the C–Na pair (neutral atoms, isolated) (zero of energy at infinitely separated atoms, lowest electronic state obtained) was studied in scalar-relativistic ωB97M-V (remark: not checked against measurements), where its potential energy of interaction with the atoms 1.3 Å apart equals 6.345 eV, its potential energy of interaction with the atoms 1.4 Å apart equals 4.272 eV, its potential energy of interaction with the atoms 1.5 Å apart equals 2.258 eV, its potential energy of interaction with the atoms 1.6 Å apart equals 0.729 eV, its potential energy of interaction with the atoms 1.8 Å apart equals -1.055 eV and its potential energy of interaction with the atoms 2 Å apart equals -1.795 eV. an isolated pair of neutral Co and In atoms (lowest electronic state found, relative to the separate atoms) was studied in scalar-relativistic Hartree-Fock (remark: not checked against measurements), where its potential energy of interaction with the atoms 0.7 Å apart equals 617.3 eV, its potential energy of interaction with the atoms 0.8 Å apart equals 377.5 eV, its potential energy of interaction with the atoms 0.9 Å apart equals 242.2 eV, its potential energy of interaction with the atoms 1 Å apart equals 157.9 eV, its potential energy of interaction with the atoms 1.1 Å apart equals 104.0 eV and its potential energy of interaction with the atoms 1.2 Å apart equals 69.11 eV. Within scalar-relativistic Hartree-Fock, the Ni–Tl pair (neutral atoms, isolated) (zero of energy at infinitely separated atoms, lowest electronic state obtained) (remark: not checked against measurements; lacks spin-orbit coupling, which matters here) is found to have a potential energy of interaction with the atoms 1 Å apart of 190.6 eV, a potential energy of interaction with the atoms 1.1 Å apart of 124.1 eV, a potential energy of interaction with the atoms 1.2 Å apart of 81.82 eV, a potential energy of interaction with the atoms 1.3 Å apart of 54.08 eV, a potential energy of interaction with the atoms 1.4 Å apart of 36.06 eV and a potential energy of interaction with the atoms 1.5 Å apart of 24.20 eV. the P–V pair (neutral atoms, isolated) (zero of energy at infinitely separated atoms, lowest electronic state obtained) was studied in scalar-relativistic r2SCAN (remark: not checked against measurements), where its potential energy of interaction with the atoms 0.15 Å apart equals 11775.8 eV, its potential energy of interaction with the atoms 0.2 Å apart equals 6745.6 eV, its potential energy of interaction with the atoms 0.25 Å apart equals 4307.7 eV, its potential energy of interaction with the atoms 0.3 Å apart equals 2894.3 eV, its potential energy of interaction with the atoms 0.35 Å apart equals 1967.2 eV and its potential energy of interaction with the atoms 0.4 Å apart equals 1380.6 eV. Within scalar-relativistic PBE0, an isolated pair of neutral Ar and Os atoms (lowest electronic state found, relative to the separate atoms) (remark: not checked against measurements; lacks spin-orbit coupling, which matters here) is found to have a potential energy of interaction with the atoms 1.6 Å apart of 10.96 eV, a potential energy of interaction with the atoms 1.8 Å apart of 4.907 eV, a potential energy of interaction with the atoms 2 Å apart of 2.396 eV, a potential energy of interaction with the atoms 2.2 Å apart of 1.286 eV, a potential energy of interaction with the atoms 2.4 Å apart of 0.690 eV and a potential energy of interaction with the atoms 2.6 Å apart of 0.399 eV. Within scalar-relativistic Hartree-Fock, the Co–Ir pair (neutral atoms, isolated) (zero of energy at infinitely separated atoms, lowest electronic state obtained) (remark: not checked against measurements; lacks spin-orbit coupling, which matters here) is found to have a potential energy of interaction with the atoms 1 Å apart of 145.1 eV, a potential energy of interaction with the atoms 1.1 Å apart of 89.56 eV, a potential energy of interaction with the atoms 1.2 Å apart of 56.96 eV, a potential energy of interaction with the atoms 1.3 Å apart of 37.35 eV, a potential energy of interaction with the atoms 1.4 Å apart of 25.19 eV and a potential energy of interaction with the atoms 1.5 Å apart of 17.14 eV. the Ga–Cs pair (neutral atoms, isolated) (zero of energy at infinitely separated atoms, lowest electronic state obtained) was studied in scalar-relativistic r2SCAN (remark: not checked against measurements), where its potential energy of interaction with the atoms 1.3 Å apart equals 58.36 eV, its potential energy of interaction with the atoms 1.4 Å apart equals 40.55 eV, its potential energy of interaction with the atoms 1.5 Å apart equals 28.29 eV, its potential energy of interaction with the atoms 1.6 Å apart equals 19.78 eV, its potential energy of interaction with the atoms 1.8 Å apart equals 9.671 eV and its potential energy of interaction with the atoms 2 Å apart equals 4.599 eV. the C–I pair (neutral atoms, isolated) (zero of energy at infinitely separated atoms, lowest electronic state obtained) was studied in scalar-relativistic LDA (remark: not checked against measurements; the basis may hold a barely bound electron too tightly), where its potential energy of interaction with the atoms 0.15 Å apart equals 10391.1 eV. the Ar–W pair (neutral atoms, isolated) (zero of energy at infinitely separated atoms, lowest electronic state obtained) was studied in scalar-relativistic MP2 (remark: not checked against measurements; lacks spin-orbit coupling, which matters here), where its potential energy of interaction with the atoms 2.8 Å apart equals 0.200 eV, its potential energy of interaction with the atoms 3 Å apart equals 0.092 eV and its potential energy of interaction with the atoms 3.25 Å apart equals 0.020 eV. the K–Sc pair (neutral atoms, isolated) (zero of energy at infinitely separated atoms, lowest electronic state obtained) was studied in scalar-relativistic MP2 (remark: not checked against measurements), where its potential energy of interaction with the atoms 0.5 Å apart equals 877.6 eV, its potential energy of interaction with the atoms 0.7 Å apart equals 332.5 eV, its potential energy of interaction with the atoms 0.8 Å apart equals 205.2 eV, its potential energy of interaction with the atoms 0.9 Å apart equals 129.7 eV, its potential energy of interaction with the atoms 1 Å apart equals 88.20 eV and its potential energy of interaction with the atoms 1.1 Å apart equals 63.10 eV. Within scalar-relativistic LDA, an isolated pair of neutral Ge and Bi atoms (lowest electronic state found, relative to the separate atoms) (remark: not checked against measurements; lacks spin-orbit coupling, which matters here) is found to have a potential energy of interaction with the atoms 1.8 Å apart of 2.760 eV, a potential energy of interaction with the atoms 2 Å apart of -1.506 eV and a potential energy of interaction with the atoms 2.2 Å apart of -3.096 eV. Within scalar-relativistic Hartree-Fock, an isolated pair of neutral He and Rh atoms (lowest electronic state found, relative to the separate atoms) (remark: not checked against measurements) is found to have a potential energy of interaction with the atoms 2.2 Å apart of 0.328 eV, a potential energy of interaction with the atoms 2.4 Å apart of 0.226 eV, a potential energy of interaction with the atoms 2.6 Å apart of 0.155 eV and a potential energy of interaction with the atoms 2.8 Å apart of 0.106 eV. Within scalar-relativistic ωB97M-V, the Mn–Zn pair (neutral atoms, isolated) (zero of energy at infinitely separated atoms, lowest electronic state obtained) (remark: not checked against measurements) is found to have a potential energy of interaction with the atoms 0.25 Å apart of 8031.9 eV, a potential energy of interaction with the atoms 0.3 Å apart of 5201.4 eV, a potential energy of interaction with the atoms 0.35 Å apart of 3560.0 eV, a potential energy of interaction with the atoms 0.4 Å apart of 2496.9 eV, a potential energy of interaction with the atoms 0.45 Å apart of 1716.5 eV and a potential energy of interaction with the atoms 0.5 Å apart of 1204.5 eV. an isolated pair of neutral S and Hg atoms (lowest electronic state found, relative to the separate atoms) was studied in scalar-relativistic MP2 (remark: not checked against measurements), where its potential energy of interaction with the atoms 1.8 Å apart equals 2.305 eV, its potential energy of interaction with the atoms 2 Å apart equals 0.092 eV, its potential energy of interaction with the atoms 2.2 Å apart equals -0.428 eV and its potential energy of interaction with the atoms 2.4 Å apart equals -0.251 eV. Within scalar-relativistic PBE0, the H–Sn pair (neutral atoms, isolated) (zero of energy at infinitely separated atoms, lowest electronic state obtained) (remark: not checked against measurements) is found to have a potential energy of interaction with the atoms 1.2 Å apart of 1.812 eV, a potential energy of interaction with the atoms 1.3 Å apart of -0.070 eV and a potential energy of interaction with the atoms 1.4 Å apart of -1.262 eV. an isolated pair of neutral H and C atoms (lowest electronic state found, relative to the separate atoms) was studied in scalar-relativistic MP2 (remark: not checked against measurements), where its potential energy of interaction with the atoms 0.6 Å apart equals 9.538 eV, its potential energy of interaction with the atoms 0.7 Å apart equals 2.946 eV, its potential energy of interaction with the atoms 0.8 Å apart equals -0.583 eV and its potential energy of interaction with the atoms 0.9 Å apart equals -2.381 eV. the Ti–Pb pair (neutral atoms, isolated) (zero of energy at infinitely separated atoms, lowest electronic state obtained) was studied in scalar-relativistic CCSD(T) (remark: not checked against measurements; lacks spin-orbit coupling, which matters here), where its potential energy of interaction with the atoms 1 Å apart equals 192.1 eV, its potential energy of interaction with the atoms 1.1 Å apart equals 128.5 eV, its potential energy of interaction with the atoms 1.2 Å apart equals 86.96 eV, its potential energy of interaction with the atoms 1.3 Å apart equals 59.00 eV, its potential energy of interaction with the atoms 1.4 Å apart equals 40.08 eV and its potential energy of interaction with the atoms 1.5 Å apart equals 26.78 eV. Within scalar-relativistic ωB97M-V, the Al–Te pair (neutral atoms, isolated) (zero of energy at infinitely separated atoms, lowest electronic state obtained) (remark: not checked against measurements) is found to have a potential energy of interaction with the atoms 1.8 Å apart of 1.928 eV, a potential energy of interaction with the atoms 2 Å apart of -1.461 eV and a potential energy of interaction with the atoms 2.2 Å apart of -2.750 eV. the N–Zr pair (neutral atoms, isolated) (zero of energy at infinitely separated atoms, lowest electronic state obtained) was studied in scalar-relativistic CCSD(T) (remark: not checked against measurements), where its potential energy of interaction with the atoms 0.3 Å apart equals 2316.8 eV, its potential energy of interaction with the atoms 0.35 Å apart equals 1579.2 eV, its potential energy of interaction with the atoms 0.4 Å apart equals 1110.8 eV, its potential energy of interaction with the atoms 0.45 Å apart equals 805.1 eV, its potential energy of interaction with the atoms 0.5 Å apart equals 598.8 eV and its potential energy of interaction with the atoms 0.6 Å apart equals 346.9 eV. an isolated pair of neutral Rb and Lu atoms (lowest electronic state found, relative to the separate atoms) was studied in scalar-relativistic r2SCAN (remark: not checked against measurements), where its potential energy of interaction with the atoms 0.35 Å apart equals 8959.6 eV, its potential energy of interaction with the atoms 0.4 Å apart equals 6112.7 eV, its potential energy of interaction with the atoms 0.45 Å apart equals 4309.1 eV, its potential energy of interaction with the atoms 0.5 Å apart equals 3098.0 eV, its potential energy of interaction with the atoms 0.6 Å apart equals 1623.3 eV and its potential energy of interaction with the atoms 0.7 Å apart equals 909.2 eV. the Kr–Xe pair (neutral atoms, isolated) (zero of energy at infinitely separated atoms, lowest electronic state obtained) was studied in scalar-relativistic PBE0 (remark: the same calculation in r2SCAN missed its lab check on noble gases' repulsion below 80 eV), where its potential energy of interaction with the atoms 3.5 Å apart equals 0.097 eV and its potential energy of interaction with the atoms 3.75 Å apart equals 0.034 eV. Within scalar-relativistic MP2, the Ne–Cs pair (neutral atoms, isolated) (zero of energy at infinitely separated atoms, lowest electronic state obtained) (remark: not checked against measurements; the basis may hold a barely bound electron too tightly) is found to have a potential energy of interaction with the atoms 0.35 Å apart of 2782.8 eV. Within scalar-relativistic LDA, the Mg–Te pair (neutral atoms, isolated) (zero of energy at infinitely separated atoms, lowest electronic state obtained) (remark: not checked against measurements; the basis may hold a barely bound electron too tightly) is found to have a potential energy of interaction with the atoms 0.4 Å apart of 2221.6 eV. Within scalar-relativistic PBE0, the K–Cu pair (neutral atoms, isolated) (zero of energy at infinitely separated atoms, lowest electronic state obtained) (remark: not checked against measurements) is found to have a potential energy of interaction with the atoms 1.1 Å apart of 46.14 eV, a potential energy of interaction with the atoms 1.2 Å apart of 29.56 eV, a potential energy of interaction with the atoms 1.3 Å apart of 18.83 eV, a potential energy of interaction with the atoms 1.4 Å apart of 11.97 eV, a potential energy of interaction with the atoms 1.5 Å apart of 7.594 eV and a potential energy of interaction with the atoms 1.6 Å apart of 4.788 eV.